First-principles data

amorphous WO3 with 4.1 OH per nm² (a model of tungsten's native oxide), carrying the product of O-H* + Ru(EtCp)(NC4H4) → O-Ru(EtCp)* + pyrrole, H2 adsorbed, slab cell with a surface area of 1.46 nm² / transition-state theory on rev-vdW-DF2//r2SCAN+rVV10 (remark: not checked against measurements; includes a rearrangement of the surface; one patch of a glass that a learned potential made; the reference surface relaxed to a lower form) / Ea(molecular desorption, 250 °C) in the Arrhenius rate law 0.32 eV / log10(k_des/s⁻¹) for molecular desorption at 150 °C 11.5 / log10(k_des/s⁻¹) for molecular desorption at 250 °C 12.2 / log10(k_des/s⁻¹) for molecular desorption at 350 °C 12.7 / log10(k_des/s⁻¹) for molecular desorption at 450 °C 13.0
clean copper (111) surface, reaction Ru(tmm)(CO)3 → Ru(tmm)(CO)2* + CO* (Ru(tmm)(CO)3 = tricarbonyl(trimethylenemethane)ruthenium) at a full inhibitor layer of 1-hexene (bound by BuCHCH2 → C6H11* + ½ H2; 2.7 per nm²), slab cell with a surface area of 1.48 nm² / r2SCAN+rVV10 (remark: not checked against measurements; the inhibitors move aside, over an unknown barrier; the top may be a constrained point on the way into the layer) / TS energy relative to separated reactants 0.14 eV / TS energy on the inhibited surface relative to that on the uninhibited surface, each at its best site 0.77 eV
clean TiN(100), reaction [C7H5O2]* + Ru(tmm)(CO)3 → [C7H5O2]Ru(tmm)(CO)2* + CO (Ru(tmm)(CO)3 = tricarbonyl(trimethylenemethane)ruthenium) at a full inhibitor layer of benzoic acid (bound by PhCOOH → C7H5O2* + ½ H2; 5.6 per nm²), 1.78 nm² periodic slab, gas held at 10 Pa / transition-state theory on optB88-vdW//r2SCAN+rVV10 (remark: not checked against measurements; a structure isn't fully relaxed; from a constrained structure, not a true saddle; its electronic state is in doubt; other bonds change too; the final products' energy is unknown; with estimated vibrations) / log10(net TOF / s⁻¹) at 150 °C, without competing reactions -187.4 / log10(net TOF / s⁻¹) at 250 °C, without competing reactions -152.1 / log10(net TOF / s⁻¹) at 350 °C, without competing reactions -128.0
methylated amorphous SiO2 (a model of SiOCH), with 2.8 Si-CH3 and 1.4 OH per nm², reaction O-H* + Co(iPr-amd)2 → O-Co(iPr-amd)* + HiPr-amd (Co(iPr-amd)2 = bis(N,N'-diisopropylacetamidinato)cobalt) at a full inhibitor layer of (dimethylamino)trimethylsilane (bound by SiMe3(NMe2) + H* → SiC3H9* + C2H7N; 0.7 per nm²), 1.45 nm² cell, gas at 10 Pa / transition-state theory on rev-vdW-DF2//r2SCAN+rVV10 (remark: not checked against measurements; from a constrained structure, not a true saddle; one patch of a glass that a learned potential made; the slab may have a lower form; with estimated vibrations) / Arrhenius activation energy at 250 °C, relative to the adsorbed state 0.47 eV / lg(k/s⁻¹) for the reaction starting from the adsorbed state, 250 °C 7.0 / log10 γ (γ = reaction probability per collision) at 250 °C -7.0